How well do first-principles methods describe rhombohedral UCdO4?

Lattice constant c: calculated: r²SCAN 17.64 Å; PBEsol 17.77 Å | expt.: 17.46 Å (α, powder diffraction)
Lattice constant a: calculated: r²SCAN 3.85 Å; PBEsol 3.81 Å | expt.: 3.864 Å (α, powder diffraction)